AgNaCs2F6 (Fm-3m, #225) was studied in PBE+D4, where its density of states within about 0.2 eV of the Fermi energy equals 0.949 states/eV per atom.